At the DFT (r2SCAN) level, the neutral point defect Rh(Ir) in Ir2RhPt (P4/mmm) (relative to the pure elements, supercell of 32 atoms) shows a formation energy of -0.21 eV.
At the vdW-DF3-opt1 level, the neutral point defect Sr(i) in SrAu3Ge (C2/m) (relative to the pure elements, supercell of 30 atoms) (remark: doubtful: it includes the strain energy of another functional's geometry) shows a formation energy of -0.20 eV.